Simulation summary

We ran r2SCAN on Ni6La12Sb(110) surface (Im-3) (spin-unpolarized) and found that its surface energy is 0.8 J/m².
When Zr5Si3(001) surface (I4/mcm) is calculated with r2SCAN, the surface energy is 1.8 J/m².
We ran r2SCAN on Cr5Ba5O14(10-12) surface (P-3m1) and found that its surface energy is 0.9 J/m².
We ran r2SCAN on the (100) surface of HfTa5Nb6 (Immm) and found that its surface energy is 2.3 J/m².
We ran r2SCAN on InZnBa3(010) surface (Cmcm) and found that its surface energy is 0.2 J/m².
When Ca3PN(110) surface (Pm-3m) is calculated with r2SCAN, the surface energy is 0.8 J/m².
We ran r2SCAN+rVV10 on calcium orthostannate(011) surface (Pbam) and found that its surface energy is 1.6 J/m².
We ran r2SCAN on the (10-12) surface of Cr4GaAlC2 (P-6m2) and found that its surface energy is 1.9 J/m².